DFT results

Task: estimate the GLLB-SC result for VTa3O10 [Pm] (remark: doubtful).
Answer: electron effective mass m* 2.76 m_0